crystal, symmetry, system, functional, remark, theoretical VBM–CBM gap [eV]
BiSbSe3, -, sheet, PBE+D3(BJ), -, 0.6
MoCrSe6, "Pm, monoclinic", at 1.5 GPa, DFT (r2SCAN), -, 0.0
LiAlI4 (lithium tetraiodoaluminate), -, sheet, hybrid DFT (HSE06), -, 2.6
Al2AsBi, "P-4m2, tetragonal", -, DFT (PBEsol), doubtful: the gap is so narrow that the bands may be crossed or inverted, 0.1
In5N2P2As, "I-4m2, tetragonal", -, BLYP, -, 0.0
ordered Ta0.5Nb0.5C, "R-3m, rhombohedral", +2.4% biaxial strain in the (0001) plane, PBEsol+SOC, -, 0.0
ZrNbN2, "P4/mmm, tetragonal", -, rVV10, -, 0.0
ordered Mg0.5Cd0.5Sn0.5Ge0.5O3, "R3, rhombohedral", -, DFT (r2SCAN), -, 2.2